Simulation summary

When the gas-phase reaction GaCl2(OiPr) → GaCl(OiPr) + Cl is calculated with ωB97M(2)//PBE0-D3(BJ) (remark: not checked against measurements), the bond dissociation energy at 298 K (as an enthalpy) is 413.0 kJ mol⁻¹.
When TiO2:Al,H (rutile, 1 Al_Ti + 1 H_i in 8 f.u.) (lowest-energy config. found, (110) film strained to match RuO2, s.g. P1, ideal rutile axes a ≤ b) is calculated with DFT (LDA) (remark: the same calculation in r2SCAN+rVV10 missed its lab check; the cell is polar, so this may be a frozen ferroelectric's response; r2SCAN+rVV10 missed a lab check of how strain shifts anatase's soft mode; undoped rutile TiO2 comes out much too soft), the a-axis soft-mode frequency is 58 cm-1, the wavenumber of the soft transverse optical phonon polarised along b is 58 cm-1, the c-axis soft-mode frequency is 58 cm-1, the relative contribution of the soft mode to the lattice dielectric constant along a is 0.12, the ratio of the soft-mode dielectric strength to the ionic permittivity along b is 0.15 and the fraction of the c-axis ionic permittivity due to the soft mode is 0.20.
When V_O–2F complex near the interface of a-HfO2 on a-InGaZn4O7 (0.2 angstroms inside the HfO2 (amorphous) from interface 1) is calculated with DFT-r2SCAN (remark: one site in one model; the defect moves or rebonds away from this site; a lower structure may be missing; not checked against measurements), the binding energy against dissociation into 2 free F atoms (positive = bound), at EF = EV of amorphous InGaZn4O7 is 4.69 eV, the binding energy of 2 F relative to free atoms (positive = bound), with the Fermi level at midgap of amorphous InGaZn4O7 is 6.02 eV and the binding energy of 2 F relative to free atoms (positive = bound), with the Fermi level at the conduction band minimum of amorphous InGaZn4O7 is 7.34 eV.
We ran PBE0-D3(BJ)//ωB97X-D3(BJ) on the DEA reaction of an isolated Ir(CO) molecule yielding Ir⁻ and neutral CO (remark: not checked against measurements) and found that its thermochemical onset at 0 K is 1.41 eV.